Simulation summary

Crystal; Symmetry; System; Functional; Remark; Result
MgCN2; R-3m; +2% biaxial strain in the (11-20) plane; PET-MAD-S 1.6 (machine-learned potential); -; "orientation-averaged phonon thermal conductivity at 300 K 17.64 W/m·K; κ_lat ⊥ c at 300 K 16.12 W/m·K; phonon thermal conductivity along the c-axis at 300 K 20.68 W/m·K; isotopically pure lattice thermal conductivity κ_pure at 300 K, averaged over x, y and z 18.21 W/m·K"
RbKNa2S2; P4mm; -; DFT (r2SCAN); -; maximum phonon frequency at Γ (simulation cell) 238.4 1/cm
ordered Hf₂In₀.₅Ga₀.₅; C2/m, monoclinic; lattice fixed to that of Ti₄InGa; DFT (r2SCAN); doubtful: it relaxed to a cell whose proportions differ from the given one's by over 8%; lowest zone-center optical phonon frequency (negative if imaginary) 51.31 1/cm
Zn₅Ag; P6̄2m, hexagonal; -; DFT (PBEsol); -; "DOS within ~0.2 eV of EF 0.157 states/eV per atom; shear modulus (VRH average) 52.52 GPa; E_Hill 134.7 GPa; single-crystal elastic constant C11 166.9 GPa; single-crystal elastic constant C12 59.84 GPa; single-crystal elastic constant C13 79.72 GPa"
Al2CTe; P-4m2; -; MACE-MPA-0 (machine-learned potential); doubtful: it relaxed to a cell whose proportions differ from the given one's by over 8%; "shear modulus (VRH average) 21.86 GPa; E_Hill 60.49 GPa; single-crystal elastic constant C11 124.3 GPa; single-crystal elastic constant C12 59.10 GPa; single-crystal elastic constant C13 70.46 GPa; single-crystal elastic constant C33 131.3 GPa"
ordered Li₂SnSe₁.₅S₀.₅Te; P1, triclinic; -; DFT (r2SCAN); -; "speed of sound (shear waves, polycrystal) 1.748 km s⁻¹; elastic Debye temperature θD 192.9 K"
LuSbO₃; R3m, rhombohedral; -; DFT (PBEsol); -; heat of formation -2.42 eV atom⁻¹
MnPb₂O₃; Immm, orthorhombic; -; DFT (PBEsol); not the ground state; lowest zone-center optical phonon frequency (negative if imaginary) -75.69 1/cm